Calculated properties

Task: estimate the r²SCAN+rVV10 result for wz-GaN with a cation-site Fe concentration of 8.33% (stress-free, Ga₄₄Fe₄N₄₈ SQS supercell, one configuration).
Answer: mean internal coordinate u 0.3768